Computed values

[GGA-PBEsol] SnCd₂PbSe₄ (Fmmm): relative energy vs. Pmmm ordering = -19.26 meV atom⁻¹
[r2SCAN meta-GGA] Pb₄SSeTe₂ (Pmm2): relative energy vs. Pmmm ordering = -32.46 meV atom⁻¹
[TM] PtPdFeMg (Pmma), Pmma ordering, 75% unlike pairs (remark: doubtful: it includes the strain energy of another functional's geometry): relative energy vs. Pmmm ordering = -2.587 meV atom⁻¹
[r2SCAN meta-GGA] Cd₃MgS₃Se (Pmm2): relative energy vs. Pmmm ordering = -4.562 meV atom⁻¹
[BEEF-vdW] LaCoInGaBi (P-1), P-1 order (remark: doubtful: it includes the strain energy of another functional's geometry): relative energy vs. Pmmm ordering = 69.45 meV atom⁻¹
[GGA-PBEsol] AuCs₄H₃ (Fmmm), chemically ordered, Fmm2: relative energy vs. Pmmm ordering = 0.003 meV atom⁻¹
[HISS] GaHgZnV (I4/mmm) (remark: doubtful: it includes the strain energy of another functional's geometry): relative energy vs. Pmmm ordering = 17.16 meV atom⁻¹